| compound | space group | case | theory | result |
|---|---|---|---|---|
| Na2SrO2 | P-3m1 | - | MACE-MPA-0 (machine-learned potential) | elastic constant C44 46.56 GPa; Poisson's ratio (Hill average) 0.238; longitudinal speed of sound in a polycrystal 5.856 km/s; transverse speed of sound in a polycrystal 3.434 km/s; elastic Debye temperature 452.6 K |
| Li2PbF6 | P321 | - | PBEsol | shear modulus (Hill average) 16.28 GPa; Young's modulus (Hill average) 42.68 GPa; elastic constant C11 66.00 GPa; elastic constant C12 31.85 GPa; elastic constant C13 24.41 GPa |
| Ga5P2AsSb2 | I-4m2 | -2% biaxial strain in the (001) plane | HSE06 | theoretical smallest direct gap 1.080 eV |
| Nb12MoW3 | I4/mmm | -0.5% biaxial strain in the (001) plane | PBEsol+DMFT | largest lasting moment of a d shell in the paramagnet 0.144 μB; largest instantaneous moment of a d shell 1.764 μB; mass enhancement of the quasiparticles 1.089 |
| Ir1 Mn1 Zr1 | Imma | -0.75% (001) biaxial strain | PBEsol | density of states within about 0.2 eV of the Fermi level 0.974 states/eV per atom; largest spin moment on one atom 2.097 μB; energy relative to the unstrained cell 1.949 meV/atom; mean in-plane stress, positive in tension -2.620 GPa |
| CsKIn2F6 | R3 | +1.6% biaxial strain in the (10-10) plane | r2SCAN | theoretical smallest direct gap 3.699 eV |
| Ag3 Mg4 Ru1 | P4/mmm | - | r2SCAN | density of states within about 0.2 eV of the Fermi level 0.536 states/eV per atom; shear modulus (Hill average) 36.64 GPa; Young's modulus (Hill average) 95.58 GPa; elastic constant C11 104.9 GPa; elastic constant C12 75.73 GPa; elastic constant C13 66.57 GPa |
| Ga2 Mg1 Rh4 V1 | P4/mmm | - | BEEF-vdW | theoretical band gap 0.00 eV |